Within DFT (PBEsol), ScCu₂InO₄ (space group C2/m, monoclinic) (remark: doubtful) is found to have an ε∞ (isotropic average) of 5.710 and an isotropically averaged refractive index n(λ → ∞) of 2.390.
ScAl3N4 (space group P3m1) (at 4 GPa) was studied in DFT-LDA, where its ε∞ (isotropic average) equals 5.287, its isotropically averaged refractive index n(λ → ∞) equals 2.299 and its extraordinary minus ordinary refractive index equals -0.009.